Calculated properties

| compound | symmetry | system | method | result |
|---|---|---|---|---|
| V3 W2 | Fmmm | - | r2SCAN+SOC | DOS within ~0.2 eV of EF 1.005 states/eV per atom |
| LaWO4 | Cmmm | on the lattice of ScWO4 | PBEsol+U | DOS within ~0.2 eV of EF 0.273 states/eV per atom |
| BaSrCa2O4 | P4/mmm | - | r2SCAN+D3(BJ)-ATM | direction-averaged optical dielectric constant 3.655; n_avg (long-wavelength limit, mean over directions) 1.912; signed birefringence (nε − nω) 0.000 |
| In3 La2 Sc1 Te6 | Cm | - | PET-OMat-S (machine-learned potential) | Hill shear modulus 12.84 GPa; Hill-averaged Young's modulus 32.98 GPa; highest Gamma-point phonon wavenumber of the calculated cell 177.5 cm-1; alloy formation enthalpy from the R3m parent compounds ScInTe2 and LaInTe2 12.56 meV/atom; VRH Poisson's ratio 0.285; polycrystalline longitudinal elastic wave velocity vl 2.785 km/s |
| C4 Si1 Ta2 V1 | P3m1 | - | DFT-PBEsol | DOS within ~0.2 eV of EF 0.537 states/eV per atom; Hill shear modulus 69.87 GPa; Hill-averaged Young's modulus 189.0 GPa; C11 325.8 GPa; C12 136.7 GPa; C13 165.9 GPa |
| Ba4 Bi1 O1 P1 | I4mm | - | HSEsol | calculated minimum direct band gap 1.026 eV; hole effective mass mh* harmonically averaged over directions 0.287 m_e; Hill shear modulus 19.72 GPa; Hill-averaged Young's modulus 50.61 GPa; C11 65.17 GPa; C12 30.31 GPa |
| S2 Sc2 Te1 | Immm | +1.5% equibiaxial strain in (100) | DFT-PBEsol | calculated minimum direct band gap 1.076 eV |
| ScCdSn | Cmcm | - | HSEsol | DOS within ~0.4 eV of EF 0.356 states/eV per atom |